Simulation summary

Task: estimate the PBE0-D3(BJ)/SMD//B3LYP-D4 result for the aqueous oxidation of the Ge-Si bond of GeH2(SiH3)-SiH3 (a cluster model of SiGe) by H2O2 with NH3 (3 further explicit waters, etchant at 1 mol/L, its parts already together, multistep oxidation) (remark: this method missed its lab check).
Answer: ΔG_RC relative to isolated reactants (T = 25 °C) 27.2 kJ/mol, ΔG of TS1 for Si-O bond formation at 25 °C with respect to the separate reactants 59.1 kJ/mol, Gibbs free energy of the first intermediate (bond intact) relative to the separated reactants at 25 °C 49.9 kJ/mol, ΔG of TS2 vs. separated reactants (Ge–Si cleavage, 25 °C) 78.9 kJ/mol, Gibbs free energy of the second intermediate (bond cleaved, nothing in its place) relative to the separated reactants at 25 °C 59.0 kJ/mol and relative Gibbs energy of the post-reaction complex (25 °C, separated reactants as zero) -374.7 kJ/mol

Q: What does LC-ωPBE-D3(BJ)/SMD//B3LYP-D4 give for hydrolysis of the Ge–Si bond in the SiGe cluster model Ge(SiH3)(OH)2-SiH3 by H2O in aqueous solution (3 further explicit waters, in pure water, associative path) (remark: this method missed its lab check)?
A: The ΔG_RC relative to isolated reactants (T = 25 °C) is 8.9 kJ/mol, the ΔG for forming the first intermediate, an adduct, from the separate reactants at 25 °C is 105.3 kJ/mol, the ΔG of TS2 vs. separated reactants (Ge–Si cleavage, 25 °C) is 170.8 kJ/mol, the ΔG(IM2) relative to isolated reactants (bond cleaved, new group on central atom, T = 25 °C) is 162.3 kJ/mol and the relative Gibbs energy of the post-reaction complex (25 °C, separated reactants as zero) is -6.3 kJ/mol.